Calculated properties

Task: estimate the r2SCAN result for HfTi₂SnO₈ in #156 (remark: doubtful: it includes the strain energy of another functional's geometry).
Answer: excess enthalpy over a mechanical mixture of P3m1 HfTi₃O₈ and P3m1 HfSn₃O₈ -12.30 meV/atom